r2SCAN+rVV10 gives amorphous Zr57Al32Nb11 oxide (remark: a learned potential made the glass) a constant-volume specific heat (harmonic approximation, 500 K) of 0.625 J g⁻¹ K⁻¹ and a constant-volume specific heat (harmonic approximation, 600 K) of 0.649 J g⁻¹ K⁻¹.